First-principles data

crystal  case  theory  remark  result
clean (001) surface of silicon with 2×1 periodicity  reaction H2O(g) → OH* + H* (dissociative adsorption) at the two atoms of one dimer (bare Ge and bare Ge), A = 2.36 nm² per surface cell  r²SCAN+rVV10  the adsorbed state is at another site  ZPE(TS) − ZPE(adsorbed state) -0.16 eV; zero-point vibrational energy (ZPVE) correction to the adsorption energy of the reactant before it reacts 0.10 eV
bare TiN(100) surface  reaction MoF6 → MoF5* + F* (dissociative adsorption), A = 1.16 nm² per surface cell  r²SCAN+rVV10  a structure isn't fully relaxed; its electronic state is in doubt  ZPE(TS) − ZPE(adsorbed state) 0.01 eV; zero-point correction to E_TS, with the separated reactants as the zero of energy 0.01 eV